Computed values

Calculations on Cs2PmUSe4 in P2/m with HSE06 (remark: 4f levels left out) yield a computed band-gap energy of 0.8 eV.

Calculations on CuGdRaS3 in No. 63 with r2SCAN shifted to the HSE06 gap yield a n(0) of 2.41, an optical permittivity ε_opt of 5.79, a refractive index at a wavelength of 589 nm of 2.55, a double refraction at long wavelengths of 0.091, a birefringence at 589 nm of 0.113 and a direct absorption onset at α = 1 μm⁻¹ of 2.81 eV.